{"formula": "rhombohedral Al4 C5 Hf1 Zr1", "sg": "R3m", "case": "(0001) biaxial strain, ε = -2%", "xc": "r2SCAN", "volume [Å³/atom]": 12}